AgCuZnGeTe4 in I-4, Cd_Zn center, 1 in 5 by MACE-MPA-0 (machine-learned potential) → substitutional energy -0.04 eV
Ba2Pt4InSn in P-3m1 by DFT (PBEsol) (remark: doubtful) → N(E) within ~0.2 eV of E_F 0.448 states/eV per atom